Simulation summary

crystal & symmetry & system & functional & remark & result \\
\hline
Sr2Zr3O8 & C2/m & - & DFT-HSE06 & - & calculated band gap 5.56 eV \\
(100)-oriented Sn$_2$AgLa$_2$ surface & P4/mbm & 15.2 Å film & DFT-HSE06 & doubtful: it includes the strain energy of another functional's geometry & specific surface energy 0.94 J m⁻² \\